Calculated properties

- AlB2-type NbB2 (space group P6/mmm): DFT (PBE) N(E) within ~0.2 eV of EF 0.355 states/eV per atom, average Fermi velocity 8.007 10⁵ m/s
- face-centered cubic hafnium: DFT (r2SCAN) N(E) within ~0.2 eV of EF 1.339 states/eV per atom, average Fermi velocity 4.832 10⁵ m/s
- hcp osmium, -0.8% isotropic strain within the (0001) plane: PBEsol+SOC N(E) within ~0.2 eV of EF 0.601 states/eV per atom, average Fermi velocity 7.699 10⁵ m/s
- Co₂IrMo (space group P4/mmm, no. 123): DFT (r2SCAN) N(E) within ~0.2 eV of EF 0.685 states/eV per atom, average Fermi velocity 3.331 10⁵ m/s, spin polarisation in the vicinity of the Fermi level 20.34 %, maximum spin magnetic moment on a single atom 0.812 μ_B